formula, system, method, remark, result
formation of HCOO* and H* from HCOOH* on the Ir(111) slab with Cp preadsorbed at a surface density of 1.9 nm⁻², supercell area of 1.61 nm², harmonic transition-state theory on RPBE//rev-vdW-DF2, "the layer has a lower arrangement that the search missed; the reactant is unbound in this method, so this means little", "log10(k1/s⁻¹), forward step, T = 200 °C 12.3; log10(k1/s⁻¹), forward step, T = 300 °C 12.4; log10(k1/s⁻¹), forward step, T = 400 °C 12.4"
CH3CH2OH* → CH3CHOH* + H* on Rh(111) precovered with 9.9 F/nm², supercell area of 1.01 nm², harmonic transition-state theory on rev-vdW-DF2, this method missed its lab check on clean surfaces' barriers, "log10(k1/s⁻¹), forward step, T = 200 °C 4.0; log10(k1/s⁻¹), forward step, T = 300 °C 5.5; log10(k1/s⁻¹), forward step, T = 400 °C 6.5"
reaction Ru(Me-amd)2(CO)2* → Ru(CH3NC(CH3)NCH2)(Me-amd)(CO)2* + H* on Ru(0001) precovered with 5.7 CO per nm², "1.59 nm² cell, Me-amd: N,N'-dimethylacetamidinate", harmonic transition-state theory on rev-vdW-DF2, "this method missed its lab check on clean surfaces' barriers; may be too fast, as any rise to the separated fragments isn't counted", "log10(k1/s⁻¹), forward step, T = 200 °C 8.6; log10(k1/s⁻¹), forward step, T = 300 °C 9.4; log10(k1/s⁻¹), forward step, T = 400 °C 10.0; log10(reaction probability per collision from the gas) at 300 °C, site blocking by the layer ignored 0.0"
MoO2I2* → MoOI2* + O* on Mo(110) precovered with 10.7 H/nm², supercell area of 1.12 nm², harmonic transition-state theory on r2SCAN+rVV10//rev-vdW-DF2, "the same calculation in rev-vdW-DF2 missed its lab check on clean surfaces' barriers; it may split as it lands; may be too fast, as any rise to the separated fragments isn't counted", "log10(k1/s⁻¹), forward step, T = 200 °C 10.6; log10(k1/s⁻¹), forward step, T = 300 °C 11.0; log10(k1/s⁻¹), forward step, T = 400 °C 11.3"